Computed values

compound, space group, system, functional, remark, result, measured
orthorhombic Mo3Fe3Sn2, Amm2, -, PBEsol, -, E_f 0.14 eV per atom, -
tetragonal Ge2STe, P4/mmm, at 6 GPa, SevenNet-l3i5 (machine-learned potential), -, mean atomic volume 21.8 Å³ per atom, -
rhombohedral CaAl2HfO6, R32, at 5 GPa, GLLB-SC, -, computed bandgap energy 6.82 eV, -
SiO2, Cc, -1.5% uniaxial strain along [100], r2SCAN, -, electron band mass 0.56 mₑ, "SiO2 (amorphous): electron mass 0.5 m_e (film, tunnelling effective mass, thermally grown thin oxide, Fowler-Nordheim tunnelling)"
wurtzite GaN, P63mc, -, PBEsol, -, static dielectric constant κ 10.4, "static permittivity 8.9 (wurtzite, 298 K)"
tetragonal TiCoAl2, I4/mmm, -, r²SCAN+rVV10, -, mean atomic volume 13.6 Å³ per atom, -
monoclinic Sc2GaAl3N6, C2/m, -, PBE, -, density 4.561 g/cc; average nearest-neighbor distance ⟨dNN⟩ 2.101 angstrom; unit-cell parameter a 9.503 angstrom; lattice parameter b 4.329 angstrom; c-axis lattice parameter 6.033 angstrom; conventional-cell β 107.7 °, -
tetragonal LiAgO, I4/mmm, I4/mmm symmetry prior to optimization, SevenNet-0 (machine-learned potential), -, total-energy difference E − E_R3m -196.5 meV atom⁻¹, -
hexagonal Na6AsBi, P-6m2, -, r²SCAN+D3(BJ), doubtful: it includes the strain energy of another functional's geometry, E_f -0.52 eV per atom, -
monoclinic MgHg3Ge2Se8, C2, -0.8% biaxial strain parallel to (001), PET-OMat-S (machine-learned potential), -, "ΔE vs. the undeformed cell 0.705 meV atom⁻¹; average in-plane normal stress (+ tensile, − compressive) -0.516 GPa", -
Na4Fe4PAs3, Pmm2, -, PBEsol, -, average DOS within approximately ±0.4 eV of the Fermi level 0.537 states/eV per atom, -
CaC2-III, -, -, r2SCAN, -, E_f -0.22 eV per atom, "CaC2 (C11, I4/mmm): formation enthalpy -59.8 kJ/mol (298 K)"
tetragonal ZrCo4Al8, I4/mmm, -, PW91, -, computed bandgap energy 0.00 eV, -
rhombohedral Zn2SnGeO6, R3, -1.6% biaxial strain parallel to (0001), HSE06@PBE, -, computed bandgap energy 3.36 eV, -
tetragonal Rb2AuInI6, P4/mmm, -, LDA, -, computed bandgap energy 0.00 eV, -
In2AlGaO6, Cm, +3% biaxial strain in the (100) plane, PET-OMat-S (machine-learned potential), -, mean atomic volume 12.6 Å³ per atom, -